First-principles data

formula, space group, functional, result
K2Na2Zn3F10 (potassium sodium zinc fluoride), I4/mmm, DFT-r2SCAN, net magnetic moment μ 0.00 μ_B/atom
SrMn2O4 (strontium manganese oxide), P21/c, r2SCAN+U+rVV10, D_calc 4.80 g/cm^3; energy relative to competing phases 26 meV per atom
CaNb3O6 (calcium niobium oxide), Immm, DFT-r2SCAN, computed smallest direct gap 0.21 eV
YPtSn intermetallic, P-62m, DFT-PBE, D_calc 10.13 g/cm^3; energy relative to competing phases -159 meV per atom; crystal binding energy relative to isolated atoms 5.39 eV atom⁻¹; D(EF) 0.34 per eV per atom
LiTl2AlCl6 (lithium thallium aluminum chloride), Fm-3m, r2SCAN+rVV10, net magnetic moment μ 0.00 μ_B/atom
Lu2MgO4 (lutetium magnesium oxide), Pbam, DFT-HSE06, net magnetic moment μ 0.00 μ_B/atom
KAsSe2, Cc, rev-vdW-DF2, E_f -0.57 eV atom⁻¹
Cs2SrBr2Cl2, I212121, r2SCAN+rVV10, D_calc 3.84 g/cm^3; energy relative to competing phases 87 meV per atom; crystal binding energy relative to isolated atoms 3.65 eV atom⁻¹
Na5IO6, C2/m, DFT-r2SCAN, net magnetic moment μ 0.00 μ_B/atom
beta-ThCl4, -, r2SCAN+rVV10, net magnetic moment μ 0.00 μ_B/atom
LaMgIrSi2, I4/mmm, DFT-PBE, volume 20.1 A^3/atom
FeIn2O5H, P-3m1, r2SCAN+rVV10, E_f -1.70 eV atom⁻¹
sanguite (KCuCl3), -, r2SCAN+rVV10, maximum local magnetic moment 0.58 μ_B; saturation magnetic polarisation Js 0.00 T; energy gain of the FM state over the most stable alternative spin configuration -3 meV per magnetic atom
PbBi2Se4, R-3m, rev-vdW-DF2, E_f -0.43 eV atom⁻¹
Sr2CoSnO6, R-3, r2SCAN+rVV10, volume 11.8 A^3/atom
LiBaCuS2 (lithium barium copper sulfide), P4/nmm, r2SCAN+rVV10, D_calc 4.66 g/cm^3; energy relative to competing phases 13 meV per atom; crystal binding energy relative to isolated atoms 4.33 eV atom⁻¹